[DFT-r2SCAN] NiWN2 in P63/mmc, hexagonal: energy of formation = -0.32 eV per atom
[r²SCAN+U+rVV10] Bi2NiHfO6 in P21/c: energy of formation = -2.03 eV per atom
[DFT-PBEsol] LiNbFeGa in F-43m: energy of formation = -0.20 eV per atom
[DFT-r2SCAN] Ru3Ir in Pm-3m: energy of formation = 0.03 eV per atom
[r²SCAN+rVV10] Ac2Zn3P4 in P21/m, no spin: energy of formation = -0.98 eV per atom
[r²SCAN+rVV10] S in P3121, trigonal: energy of formation = 0.04 eV per atom [observed: S (β (monoclinic), P21/c): formation enthalpy = 0.3 kJ/mol]
[DFT-r2SCAN] VMo2GaB4 in Pmmm, orthorhombic: energy of formation = -0.49 eV per atom
[DFT-r2SCAN] FeCoAg2 in P4mm, tetragonal: energy of formation = -0.08 eV per atom
[DFT-r2SCAN] Cu2TaAl in Cm, monoclinic: energy of formation = -0.15 eV per atom
[OFR2] MnFeCo2 in Fm-3m, cubic: energy of formation = -0.12 eV per atom
[DFT-r2SCAN] FeCuC in R-3m: energy of formation = 0.26 eV per atom
[DFT-r2SCAN] Fe3NbO6 in Cc, monoclinic: energy of formation = -1.94 eV per atom
[r²SCAN+rVV10] Zr3Se5 in Fddd, orthorhombic: energy of formation = -1.58 eV per atom
[DFT-r2SCAN] Y3Ni6N in Pm, monoclinic: energy of formation = -0.59 eV per atom
[DFT-r2SCAN] Cu4AlB in Aem2, orthorhombic, ISPIN = 1: energy of formation = 0.12 eV per atom
[r²SCAN+U] SrGe2VO6 in Pbcn, orthorhombic: energy of formation = -2.32 eV per atom
[DFT-r2SCAN] Nb4Si in P4/nbm, tetragonal: energy of formation = -0.34 eV per atom
[r²SCAN+U] MnFeO2 in C2/m, monoclinic: energy of formation = -1.69 eV per atom
[DFT-r2SCAN] scheelite-type CaMoO4 in I41/a, tetragonal: energy of formation = -2.75 eV per atom [observed: formation enthalpy = -2.671 eV/atom (298 K)]
[DFT-r2SCAN] V2RuAg in P4/mmm: energy of formation = -0.15 eV per atom
[DFT-r2SCAN] La3Au5Si2 in Cmcm, orthorhombic: energy of formation = -0.83 eV per atom
[r²SCAN+rVV10] Ag3RuCl6 in R-3m, rhombohedral: energy of formation = -0.64 eV per atom
[r²SCAN+rVV10] ScCr2As2 in Cmcm: energy of formation = -0.69 eV per atom
[r²SCAN+rVV10] HgGe2Bi2 in P-3m1, trigonal: energy of formation = 0.07 eV per atom
[optB86b-vdW] Cu3Te4Cl4 in Cmce, orthorhombic: energy of formation = -0.36 eV per atom
[DFT-r2SCAN] Li6Ni2CuN3 in R-3, rhombohedral: energy of formation = -0.39 eV per atom
[r²SCAN+U] LiCuMnSnO4 in I-4: energy of formation = -1.61 eV per atom
[r²SCAN+U] Co2As2O7 in C2: energy of formation = -1.42 eV per atom
[r²SCAN+rVV10] Ni2SiTe4 in C2/m, monoclinic: energy of formation = -0.18 eV per atom
[DFT-r2SCAN] Ti5W3In2 in P4/m: energy of formation = -0.14 eV per atom
[DFT-r2SCAN] ZrTiMn2Ge2 in Pmc21, orthorhombic: energy of formation = -0.61 eV per atom
[HSEsol] Ir2WO6 in P42/mnm, tetragonal: energy of formation = -1.33 eV per atom